CoAg24Sn7 [Imm2] by DFT-r2SCAN → crystal density 9.76 g cm⁻³, energy above the convex hull of competing phases 66 meV per atom, cohesive energy E_c 2.95 eV/atom, total DOS at the Fermi energy 0.29 per eV per atom
ErAgTe2 [P-42_1m] by DFT-HSE06 (remark: 4f levels left out) → calculated minimum direct energy gap 1.45 eV, calculated energy gap including spin-orbit interaction 1.34 eV
LiTmMo2O8 [P2/c], (100)-oriented surface by DFT-r2SCAN → surface energy 0.31 J m⁻²
Mn4Co5Zn [P4/mmm], (001) surface, slab: large by learned potential, on a structure that it relaxed and DFT didn't → sulfur adsorption energy predicted by a machine-learning interatomic potential on a structure optimised by the potential rather than by DFT -3.04 eV
In31RuTe16Se32 [Cm], (110)-oriented surface by r2SCAN+rVV10 (remark: may be polar) → surface energy 0.47 J m⁻²
Sr2Au2Bi [P4/mbm] by r2SCAN+rVV10 → magnetic moment 0.00 Bohr magnetons per atom
Mo2NiP [C2/m], (001)-oriented surface, treated as non-magnetic by DFT-r2SCAN → surface energy 2.32 J m⁻²
MoB4 [Immm], (110)-oriented surface by r2SCAN+rVV10 → work function φ 4.99 eV
La2Pd3Au4 [Cmcm] by DFT-r2SCAN → magnetic moment 0.00 Bohr magnetons per atom
Zn3Se2S [Cc], Si on Zn's site by the study of a defect in HSE06 (with r2SCAN's lattice and size correction) → donor level below the CBM (HSE06) 0.73 eV, HSE06 energy separation between the deepest defect level and the nearest band edge 0.73 eV
Ca4Al6O12S [I-43m] by G₀W₀@r2SCAN → smallest direct bandgap in single-shot GW (G₀W₀) with spin–orbit effects 6.28 eV, calculated E_g,dir − E_g (G0W0+SOC) 0.00 eV
Hf14ZrMoO32 [P1], (001)-oriented surface by DFT-r2SCAN → surface energy 1.58 J m⁻²